Compound & Symmetry & System & Functional & Remark & Result \\
\hline
SiGe$_{4}$C & P3m1 & +2.25% [1-100] uniaxial strain, lateral dimensions fixed & DFT (PBEsol) & - & calculated band gap 0.00 eV \\
Li$_{2}$ThSnSe$_{4}$ & P2/m & biaxially strained by -3% in the (001) plane, cell otherwise fixed & r2SCAN meta-GGA & doubtful & static dielectric constant 33.0 \\
BaSrBiF & P4/nmm & - & HSEsol & - & calculated band gap 1.26 eV \\
CdGeO$_{3}$ & R-3 & keeping the ZnGeO$_{3}$ lattice & r2SCAN meta-GGA & without LO-TO splitting & highest zone-center phonon 821 cm⁻¹ \\